[r2SCAN] amorphous In-Ga-Zn-O (In:Ga:Zn = 1:3:6), Zn atom (bonded to 5 O; 3.97 Å from the defect) at an O vacancy holding two H (charge +2; as one H on metal and a hydroxyl; the missing O was bonded to 1 Ga and 3 Zn; nearest metals Ga at 1.7 Å, Zn at 2.0 Å, Zn at 2.1 Å, Zn at 2.4 Å and Ga at 3.3 Å) (remark: such values missed their lab check; a learned potential made the glass; includes a lasting rearrangement of the glass): C_Q (e²qQ/h) of ⁶⁷Zn = 28.5 MHz, electric-field-gradient (EFG) asymmetry η = 0.37
[r2SCAN] Σ3 (112)[1-10] symmetric tilt grain boundary in rock-salt MgO: distance from the center of the largest interstitial hole to the nearest nucleus = 2.08 angstrom
[rev-vdW-DF2] bare (101) surface of anatase TiO2, ordered monolayer of the phosphonic acid C8H19O3P (R-PO(OH)2 → RPO3H* + H*, R = octyl, H* on a surface anion), surface density 5.17 molecules per nm², 2 in each cell (remark: not checked against measurements; protons moved, so the layer isn't quite the equation's product): SAM formation energy per molecule vs the unfunctionalized surface and gas-phase precursor (negative if exothermic) = -2.46 eV, reaction energy per unit area relative to the uncoated surface and gas-phase molecules (negative = favorable) = -12.7 eV/nm²
[HSE06] c-boron nitride, C incorporated on the N sublattice complexed with a H interstitial, most favourable atomic arrangement for each defect charge (remark: not checked against measurements): change in defect formation energy at -1.5% volumetric strain under hydrostatic deformation, charge state 0 = 145 meV, change in defect formation energy at +1.5% volumetric strain under hydrostatic deformation, charge state 0 = -142 meV, formation energy shift for q = 0 under -2% in-plane biaxial strain on (001), energetically preferred orientation = 270 meV, formation energy shift for q = 0 under +2% in-plane biaxial strain on (001), energetically preferred orientation = -357 meV, ΔE_form (-1% strain, uniaxial stress ∥ [110], q = 0, most stable orientation) = 68 meV, ΔE_form (+1% strain, uniaxial stress ∥ [110], q = 0, most stable orientation) = -112 meV
[transition-state theory on PBE0-D3(BJ)] gas-phase reaction PH2(tBu) + H2O → PH2(OH) + isobutane (remark: not checked against measurements; the barrier from the reactants' complex may be much higher): log10 of the reaction frequency per molecule (s⁻¹) in 100 Pa of co-reactant at 200 °C = -29.1, log10 of the reaction frequency per molecule (s⁻¹) in 100 Pa of co-reactant at 300 °C = -23.5, log10 of the reaction frequency per molecule (s⁻¹) in 100 Pa of co-reactant at 400 °C = -19.6
[r2SCAN] fluorite-type CoSi2 (Fm-3m), Ti on Co's site (remark: not checked against measurements): defect relaxation volume = 10.8 Å3, lower bound over defect orientations of the formation energy change per unit tensile biaxial strain in the (001) plane = -373 meV/%, biaxial strain coefficient of the defect formation energy ((001) plane, tensile positive), highest value over all orientations = 27 meV/%, lowest slope of formation energy vs. tensile strain among defect orientations, uniaxial stress along [100] = -117 meV/%, strain derivative of the defect formation energy for uniaxial stress along [100] (tensile strain positive), maximum over defect orientations = 133 meV/%
[r2SCAN+rVV10] shorted capacitor of polar (Pca21) Hf0.5Zr0.5O2 (001) on Ti-ended TiN(111) and under W(110), 8 cation planes thick, ordered alloy, rock-salt TiN and bcc W strained to fit the film, abrupt single-domain model, polarization counted from cubic fluorite, polarized toward the top interface, planes counted from the interface that the polarization points away from (remark: not checked against measurements): out-of-plane polar cation–anion displacement in cation layer 2 = 0.31 angstrom, out-of-plane polar cation–anion displacement in cation layer 3 = 0.32 angstrom, out-of-plane polar cation–anion displacement in cation layer 4 = 0.33 angstrom, out-of-plane polar cation–anion displacement in cation layer 5 = 0.33 angstrom, out-of-plane polar cation–anion displacement in cation layer 6 = 0.34 angstrom, out-of-plane polar cation–anion displacement in cation layer 7 = 0.34 angstrom
[optB88-vdW//r2SCAN+rVV10] clean (110) surface of molybdenum, inhibitor layer of butanoic acid (bound by nPrCOOH → C4H7O* + O* + ½ H2), surface cell area 1.54 nm² (remark: r2SCAN+rVV10 missed its lab check on layers' densities and losses; the first product reacted further): stepwise reaction energy per added molecule for a coverage increase from 0 to 0.7 molecules/nm² = -3.86 eV, stepwise reaction energy per added molecule for a coverage increase from 0.7 to 1.3 molecules/nm² = -3.84 eV, stepwise reaction energy per added molecule for a coverage increase from 1.3 to 2 molecules/nm² = -3.83 eV, stepwise reaction energy per added molecule for a coverage increase from 2 to 2.6 molecules/nm² = -3.41 eV, stepwise reaction energy per added molecule for a coverage increase from 2.6 to 3.3 molecules/nm² = -2.85 eV, stepwise reaction energy per added molecule for a coverage increase from 3.3 to 3.9 molecules/nm² = -2.69 eV
[ωB97X-D3(BJ)] gas-phase reaction Mo(CO)5 + Si(OH)(NH2)3 → MoH(OSi(NH2)3)(CO)5, second reactant: a molecular model of a silanol on nitride; surface modeled: silicon nitride (remark: the pair has a much lower bound form, so the molecule may stay on the site instead; the product's new H bridges the metal and a ligand's carbon): reaction entropy ΔSr (298 K, 1 bar) = -177.0 J/(mol K), zero-point energy correction to the reaction enthalpy = -4.9 kJ/mol
[RPBE//rev-vdW-DF2] CH2CNCH2 on Ni/Si-terminated NiSi(111) (remark: the same calculation in rev-vdW-DF2 missed its lab check; the surface itself rearranges): formation energy (gas-phase references: CH4, NH3, H2) = 4.43 eV
[r2SCAN with semicore states] a-InGaO (In:Ga = 1:1), O atom (bonded to 3 In and 1 Ga at 1.94 to 2.44 Å), defect-free, melt-quenched sample 2 (remark: such values missed their lab check; a learned potential made the glass): ¹⁷O C_Q = 3.60 MHz
[harmonic transition-state theory on optB88-vdW//rev-vdW-DF2] loss of one H atom from adsorbed CH3NH2 to the surface, forming CH3NH* and H*, on Al-terminated Al3Ta(110) (remark: the same calculation in rev-vdW-DF2 missed its lab check on barriers; a lower minimum than the products' lies just after the saddle): 300 °C reverse rate constant per site at unit coverages, log10(k/s⁻¹) = 1.6
[PBEsol] Mo_2 cluster adsorbed on Ag(111), lowest-energy structure found, unreacted with the surface (remark: the same calculation in r2SCAN+rVV10 missed its lab check): per-atom dissociation energy of the supported cluster into isolated adatoms = 1.87 eV, dissociation energy for loss of one atom as an isolated adatom = 3.75 eV, energy per atom above the bulk-metal reference = 3.00 eV, average binding energy per atom of the supported cluster, free-atom reference (positive = bound) = 4.12 eV
[LC-ωPBE-D3(BJ)/SMD//B3LYP-D4] reaction in which peroxyacetic acid oxidizes the Ge–Si bond of Ge(OSiH3)3-SiH3, a molecular model of SiGe underneath its native oxide, in water, explicit solvation by 3 extra waters, 1 molar etchant, oxidation in more than one elementary step (remark: this method missed its lab check; the change with temperature is unreliable; ωB97M-V's barriers for Ge and SiGe are far above those from measured etch rates): log10 of the Eyring rate constant per bond (s⁻¹) at 80 °C and 1 M etchant = -2.0
[HSE06] an O vacancy near the interface of amorphous Al2O3 on amorphous InGaZn4O7, 2.1 Å into the amorphous Al2O3 from interface 2, at a site bonded to 3 Al, Fermi level at the VBM of amorphous InGaZn4O7, against O2 molecules (remark: one site in one model; not converged with the cell's size; not checked against measurements): formation energy of the +1 charge state = 3.66 eV, formation energy of the 0 charge state = 5.81 eV
[r2SCAN ΔSCF on r2SCAN+rVV10 geometries] pristine (010) facet of β-phase Ga2O3, O atom (in ClMoO2; bonded to Mo) of the adsorbed product of the step MoO2Cl2 → MoO2Cl* + Cl*, adsorbed at an areal density of 0.73/nm² (remark: its lab check passed, but had no case like this; the surface is metastable, as it has a lower form; the product may have lower forms; less sure, as electrons probably drifted into a level that the hole pulls down): O 1s XPS peak position on a binding-energy scale zeroed at the adsorbate-free surface's vacuum level and calibrated with one measured line = 537.35 eV, oxygen 1s core-electron binding energy shift (ΔCEBE) from the same level in the substrate = 1.01 eV, core-hole screening contribution to the O 1s BE shift relative to the substrate signal = -0.53 eV
[r2SCAN+rVV10] pristine (100) surface of TiN, reaction Mo(C6H6)2 → C12H11Mo* + H* (by C-H scission, on the surface's metal atoms) at a full inhibitor layer of aniline (bound by aniline → C6H6N* + ½ H2; 4.5 per nm²), less one molecule per cell,, surface cell area 1.78 nm² (remark: other bonds change too): Bader partial charge on the reacting Ti atom in the transition-state structure = 1.91 e, Bader partial charge on the reacting C atom in the transition-state structure = -0.44 e, Bader partial charge on the reacting H atom in the transition-state structure = 0.42 e
[LAK on r2SCAN geometries] a-InGaZnO4 cooled at a rate of 3 × 10¹² K/s, pristine (remark: such values missed their lab check; a learned potential made the glass): average magnitude of the ¹⁷O quadrupole coupling constant C_Q (mean of 7 melt-quenched structures) = 3.41 MHz, mean absolute C_Q(¹⁷O), min. of 7 quenched samples = 3.12 MHz, mean absolute C_Q(¹⁷O), max. of 7 quenched samples = 3.59 MHz, scatter (1σ) of the mean size of the quadrupole coupling C_Q of ¹⁷O (over 7 quenched samples) = 0.15 MHz, mean size of the quadrupole coupling C_Q of ⁶⁷Zn (mean over 7 quenched samples) = 22.1 MHz, mean size of the quadrupole coupling C_Q of ⁶⁷Zn (lowest of 7 quenched samples) = 20.9 MHz
[RPBE//rev-vdW-DF2] reaction CH2N* → HCN* + H* on Si-terminated ZrSi2(021) (axes c < a < b): activation energy from the adsorbed reactant = 1.27 eV
[optB88-vdW//r2SCAN+rVV10] clean (110) surface of tungsten, reaction [C5H4N]* + HfCp(NMe2)3 → NMe2* + [C5H4N]Hf(C5H5)(NMe2)2* (HfCp(NMe2)3 = (cyclopentadienyl)tris(dimethylamido)hafnium) at a full inhibitor layer of pyridine (bound by pyridine → C5H4N* + ½ H2; 4.7 per nm²), less one molecule per cell,, surface cell area 1.48 nm² (remark: not checked against measurements; a structure isn't fully relaxed; from a constrained structure, not a true saddle): transition-state energy relative to the separated reactants = 2.15 eV, energy barrier with respect to the adsorbed state = 3.28 eV
[DD-RSH-CAM] α-quartz silica (No. 154), As incorporated on the O sublattice: nearest-neighbour As–O distance, charge state +5 = 1.83 angstrom, Δr(As) from the lattice site, q = +5 = 1.58 angstrom, nearest-neighbour As–O distance, charge state +4 = 1.85 angstrom, Δr(As) from the lattice site, q = +4 = 1.27 angstrom, nearest-neighbour As–O distance, charge state +3 = 1.93 angstrom, Δr(As) from the lattice site, q = +3 = 1.38 angstrom
[optB88-vdW//rev-vdW-DF2] Ir(cod)Cp adsorbed on Ir(111), cod: 1,5-cyclooctadiene (remark: the same calculation in rev-vdW-DF2 missed its lab check): formation energy (against Ir(cod)Cp(g)) = -1.28 eV, formation energy referenced to solid Ir and gas-phase CH4 and H2 = 13.04 eV
[r2SCAN on HSE06 geometries] gallium nitride (GaN), N on the Ga site, charge -1, spin 1/2, about Cs symmetry, nucleus: N with 3 Ga at 1.85 to 1.86 Å, 2.65 Å from the atom with the most spin (remark: in a test radical the isotropic part was over 25% off the all-electron value): isotropic ¹⁴N hfcc = 15.8 MHz, axial part b of the ¹⁴N hyperfine interaction (A∥ = a_iso + 2b) = 3.32 MHz
[HSE06] N dangling bond (backed by three Ga) with added H near the interface of SiO2 on the polar faces of GaN, depth 1.1 Å in the GaN, N-polar (000-1) face against SiO2, interface 2 (remark: one site in one model; a lower structure may be missing; not checked against measurements): binding energy Eb referenced to an isolated H atom, positive for a bound state, with the defect charge unchanged at 0 = 5.00 eV, binding energy relative to an isolated H atom (positive if bound) with the Fermi level at the valence band maximum of GaN = 5.00 eV, hydrogen binding energy referenced to the isolated atom (Fermi energy at the center of the GaN bandgap, positive if favorable) = 5.00 eV, Eb vs. free H atom (EF = Ec of GaN, > 0 if bound) = 3.40 eV
[PBEsol] Cl substituting for Co at the coincidence interface of B20 CoSi(001) with Ta-terminated WC-type TaN(0001), one solute per 1.54 nm² of interface, lattice-matched at 8:21 surface cells with a 0° twist, mismatch strain of -0.5% and -1.5% taken up by TaN (remark: not checked against measurements; an idealized interface, with no sites tried inside the TaN; the interface was relaxed in a higher electronic state): lowest segregation energy, referenced to a substitutional site in bulk CoSi (negative values favour segregation) = -3.14 eV
[transition-state theory on optB88-vdW//r2SCAN+rVV10] amorphous HfO2 with 6.7 OH per nm², reaction [CH3O3S]* + HfCl4 → Cl* + [CH3O3S]HfCl3* at a full inhibitor layer of methanesulfonic acid (bound by MeSO3H + OH* → CH3SO3* + H2O; 4.2 per nm²), less one molecule per cell,, 1.19 nm² cell, gas at 10 Pa (remark: not checked against measurements; one patch of a glass that a learned potential made; other bonds change too; the reference layer relaxed to a lower form; with estimated vibrations): log10 k_fwd (k_fwd in s⁻¹, adsorbed reactant) at 250 °C = 5.2
[r2SCAN+rVV10] wurtzite GaN doped with 8.33% B on the cation sites, (0001) film, -2% biaxial strain, one Ga44B4N48 SQS, single-domain: frozen-ion piezoelectric constant e33 = -0.94 C/m², e33 (internal-strain contribution) = 1.19 C/m², C33 at fixed internal atomic coordinates = 524 GPa
[PBE0-D3(BJ)] gas-phase reaction MoCl5(SH) → MoCl5 + SH (remark: not checked against measurements): bond dissociation energy at 298 K (as an enthalpy) = 78.7 kJ/mol, ΔrS(298 K, 1 bar) = 154 J/(mol K)
[r2SCAN on HSE06 geometries] silicon (Si), C-vacancy complex, charge -1, spin 1/2, about Cs symmetry, nucleus: Si with 4 Si at 2.35 to 2.36 Å, 3.81 Å from the atom with the most spin, mean of 2 alike (remark: the isotropic part lacks core polarization): Fermi-contact hyperfine coupling a for silicon-29 = -34.8 MHz, axial spin-dipolar term b of the ²⁹Si A-tensor (A∥ = a_iso + 2b) = -4.81 MHz
[r2SCAN] A15 V3Sb, r2SCAN-optimized geometry: ⟨vF⟩ = 2.28 ×10⁵ m/s
[PBEsol ΔSCF on HSE06 geometries] commensurately strained Al0.25Ga0.75As on (001) GaAs, Ga atom (bonded to 4 As at 2.45 to 2.46 Å; 7.8 Å into the GaAs from the interface) in a stack (remark: atoms' shifts narrowly missed their lab check; one small model of the interface; the alloy is an ordered stand-in): ΔBE(Ga 2p) vs. the GaAs interior mean = 0.00 eV, initial-state component of the gallium 2p chemical shift from the mean peak position inside the GaAs = 0.00 eV, final-state screening component of the Ga 2p XPS shift from the mean line in the bulk-like region of the GaAs = 0.00 eV
[r2SCAN+rVV10] initially bare amorphous Al2O3, after adsorbing 0.9 HF per nm², 1.11 nm² cell (remark: a rebuilt layer, which a real surface needn't reach; one patch of a glass that a learned potential made): mean Bader charge of added F bonded to 1 Al = -0.89 e, average F–Al distance for added F with 1 bonded Al neighbours = 1.649 angstrom